Calculated properties

At the r2SCAN level, HoLuO3 (space group Pnma) shows a calculated density of 9.67 g/cm^3 and an energy relative to competing phases of 82 meV/atom.
At the r2SCAN level, RaCa2 (space group P63/mmc) shows a calculated density of 3.08 g/cm^3 and an energy of cohesion of 1.84 eV/atom.
At the r2SCAN+rVV10 level, Li2Al2Te3Se (space group C2) shows a calculated density of 3.95 g/cm^3, an energy relative to competing phases of 8 meV/atom and an energy of cohesion of 3.54 eV/atom.
At the r2SCAN level, Y5GaAl2Si7 (space group P-6m2) shows a calculated density of 4.31 g/cm^3, an energy relative to competing phases of 52 meV/atom, an energy of cohesion of 4.84 eV/atom and a DOS at EF of 0.46 per eV per atom.
According to r2SCAN, Li2LaIn (space group F-43m) has a calculated density of 4.37 g/cm^3, an energy relative to competing phases of 89 meV/atom, an energy of cohesion of 2.69 eV/atom and a DOS at EF of 0.15 per eV per atom.
According to r2SCAN, CaZn(SeO3)2 (space group P21/c) has a calculated density of 4.66 g/cm^3, an energy relative to competing phases of 51 meV/atom and an energy of cohesion of 4.14 eV/atom.
According to PBEsol, SrCaZr2O6 (space group R3) has a calculated density of 5.02 g/cm^3.
According to r2SCAN, LiN2 (space group P63/mmc) has a calculated density of 2.06 g/cm^3, an energy relative to competing phases of -16 meV/atom, an energy of cohesion of 4.00 eV/atom and a DOS at EF of 0.35 per eV per atom.
According to r2SCAN, calcite-type ScBO3 (space group R-3c) has a calculated density of 3.44 g/cm^3, an energy relative to competing phases of -18 meV/atom and an energy of cohesion of 7.02 eV/atom. In experiments on it, the density is 3.45 g/cm³ (calcite type).
At the r2SCAN level, NbBeAs (space group P4/nmm) shows a calculated density of 6.25 g/cm^3, an energy of cohesion of 4.40 eV/atom and a DOS at EF of 0.721 per eV per atom.
At the r2SCAN level, YRh2Ge2 (space group I4/mmm) shows a calculated density of 8.40 g/cm^3, an energy relative to competing phases of -41 meV/atom, an energy of cohesion of 5.51 eV/atom and a DOS at EF of 0.48 per eV per atom.
According to r2SCAN, YOs2SiC (space group Cmcm) has a calculated density of 11.17 g/cm^3, an energy relative to competing phases of -27 meV/atom, an energy of cohesion of 7.12 eV/atom and a DOS at EF of 0.41 per eV per atom.
At the r2SCAN level, V2Os (space group I4/mmm) shows a calculated density of 12.13 g/cm^3, an energy of cohesion of 6.24 eV/atom and a DOS at EF of 0.61 per eV per atom.
According to r2SCAN, Sr2Y2Cu5Si (space group R3m) has a calculated density of 5.01 g/cm^3, an energy relative to competing phases of 20 meV/atom, an energy of cohesion of 3.90 eV/atom and a DOS at EF of 0.67 per eV per atom.
At the r2SCAN+D4 level, tetragonal BiOI (space group P4/nmm) shows a calculated density of 7.83 g/cm^3. In the lab, it shows a density of 7.922 g/cm³ (tetragonal, 298 K).
At the optB86b-vdW level, TlSnSeCl (space group Pmmn) shows a calculated density of 6.41 g/cm^3 and an energy relative to competing phases of 19 meV/atom.
At the r2SCAN+rVV10 level, zinc blende LiCl shows a calculated density of 1.76 g/cm^3, an energy relative to competing phases of 23 meV/atom and an energy of cohesion of 3.57 eV/atom. As measured, LiCl (NaCl structure, Fm-3m) has a cohesive energy of 3.42 eV per atom. As measured, LiCl (rock salt, Fm-3m) has a density of 2.068 g/cm³ (295 K, X-ray density).
According to r2SCAN, CeNCl (space group P4/nmm) has a calculated density of 5.78 g/cm^3, an energy relative to competing phases of -56 meV/atom and an energy of cohesion of 5.51 eV/atom.
At the r2SCAN level, RbNaO (space group P4/nmm) shows a calculated density of 3.88 g/cm^3, an energy relative to competing phases of -6 meV/atom and an energy of cohesion of 2.77 eV/atom.
At the r2SCAN level, CuTaO3 (space group R-3c) shows a calculated density of 8.83 g/cm^3, an energy relative to competing phases of 80 meV/atom and an energy of cohesion of 6.28 eV/atom.
According to r2SCAN, Mo2CoP3 (space group P63/mmc) has a calculated density of 7.04 g/cm^3, an energy relative to competing phases of -1 meV/atom, an energy of cohesion of 5.01 eV/atom and a DOS at EF of 0.34 per eV per atom.
At the r2SCAN level, HfSbTe (space group P4/nmm) shows a calculated density of 9.42 g/cm^3, an energy relative to competing phases of 210 meV/atom, an energy of cohesion of 4.25 eV/atom and a DOS at EF of 0.43 per eV per atom.
At the r2SCAN level, Mg3Cd (space group P63/mmc) shows a calculated density of 3.60 g/cm^3, an energy relative to competing phases of -20 meV/atom, an energy of cohesion of 1.63 eV/atom and a DOS at EF of 0.28 per eV per atom.
At the r2SCAN+rVV10 level, PbZnTe2 (space group P3m1) shows a calculated density of 6.84 g/cm^3 and an energy of cohesion of 2.89 eV/atom.